CoSb3 [Im-3], Ni substituting for Co, 12.5% Ni by LDA (remark: doubtful) => net spin moment of the cell 0.000 μB, largest spin moment on one atom 0.000 μB